Computed values

## trigonal V₄Mg₂CN (No. 164)
HSE06 results
D(E) averaged from about 0.2 eV below to about 0.2 eV above EF: 0.372 states/eV per atom

## orthorhombic Ga₂MgPdLa (No. 22)
PBEsol results
remark: doubtful: it relaxed to a cell whose proportions differ from the given one's by over 8%
D(E) averaged from about 0.2 eV below to about 0.2 eV above EF: 0.859 states/eV per atom
elastic tensor component C11: 60.22 GPa
elastic tensor component C12: 101.8 GPa
elastic tensor component C13: 78.11 GPa
elastic tensor component C33: 104.5 GPa
elastic tensor component C44: 42.35 GPa

## orthorhombic RuIrMoW (No. 47)
r2SCAN results
D(E) averaged from about 0.2 eV below to about 0.2 eV above EF: 0.730 states/eV per atom
mean magnitude of the group velocity on the Fermi surface: 6.293 10⁵ m/s
directionally averaged bare plasma frequency: 7.769 eV
ρ0λ averaged over transport directions: 5.962 10⁻¹⁶ Ω m²

## Ti3In (Pmmn)
PBEsol results
D(E) averaged from about 0.2 eV below to about 0.2 eV above EF: 0.910 states/eV per atom
structural energy difference relative to the Pm-3m form: -2.34 meV atom⁻¹

## orthorhombic Ca₂Pd₄SiGeBi₂ (No. 38)
vdW-DF-cx results
D(E) averaged from about 0.2 eV below to about 0.2 eV above EF: 0.479 states/eV per atom

## hexagonal Ni₂Si₃ (No. 194)
PBEsol results
D(E) averaged from about 0.2 eV below to about 0.2 eV above EF: 0.276 states/eV per atom

## monoclinic ZrYBa₂O₆ (No. 12), ε_biax = +2.4% in the (001) plane, all other strains zero
r2SCAN results
D(E) averaged from about 0.2 eV below to about 0.2 eV above EF: 0.948 states/eV per atom
energy relative to the unstrained structure: 14.46 meV atom⁻¹
⟨σ∥⟩ (tension positive): 5.901 GPa

## tetragonal InIr₂Ti (No. 139), at the lattice parameters of HfIr₂In
LDA results
D(E) averaged from about 0.2 eV below to about 0.2 eV above EF: 0.301 states/eV per atom
mean magnitude of the group velocity on the Fermi surface: 6.583 10⁵ m/s

## orthorhombic TiGe (No. 44), at the lattice parameters of SnGe
LDA results
D(E) averaged from about 0.2 eV below to about 0.2 eV above EF: 1.334 states/eV per atom
spin polarization near EF: 27.19 %
maximum spin magnetic moment on a single atom: 1.077 Bohr magnetons

## monoclinic NiMg₂N₂ (No. 12), (001) biaxial strain, ε = +1.5%
vdW-DF-cx results
D(E) averaged from about 0.2 eV below to about 0.2 eV above EF: 0.209 states/eV per atom

## tetragonal ZnCoZrSc (No. 99), shear strain of +4.5% between the [001] and [100] directions
WC results
D(E) averaged from about 0.2 eV below to about 0.2 eV above EF: 0.791 states/eV per atom
mean magnitude of the group velocity on the Fermi surface: 2.542 10⁵ m/s
spin polarization near EF: -0.94 %
maximum spin magnetic moment on a single atom: 0.798 Bohr magnetons

## cubic AlZnTi₆ (No. 200)
BEEF-vdW results
D(E) averaged from about 0.2 eV below to about 0.2 eV above EF: 1.004 states/eV per atom

## cubic BiAgMgBa (No. 216)
WC results
D(E) averaged from about 0.2 eV below to about 0.2 eV above EF: 0.211 states/eV per atom
mean magnitude of the group velocity on the Fermi surface: 5.385 10⁵ m/s

## tetragonal Ga₂AgZr (No. 123)
rSCAN results
D(E) averaged from about 0.2 eV below to about 0.2 eV above EF: 0.333 states/eV per atom
mean magnitude of the group velocity on the Fermi surface: 6.714 10⁵ m/s

## orthorhombic GaAuV₄ (No. 65)
HISS results
D(E) averaged from about 0.2 eV below to about 0.2 eV above EF: 0.625 states/eV per atom

## tetragonal NiV (No. 123)
TM results
D(E) averaged from about 0.2 eV below to about 0.2 eV above EF: 0.934 states/eV per atom
mean magnitude of the group velocity on the Fermi surface: 3.532 10⁵ m/s